DFT results

DFT-r2SCAN gives the (301) surface of KInTe2 in I4/mcm a surface energy per unit area of 0.3 J/m^2.
HSEsol gives MgBe2F6 in C2 a magnetic moment of 0.0 μB/atom.
DFT-r2SCAN gives AuGaO2 in P63/mmc an atomic volume of 12 Å³/atom.
DFT-r2SCAN predicts that N5Zr4 in I4/m has a calculated bandgap energy of 0.0 eV.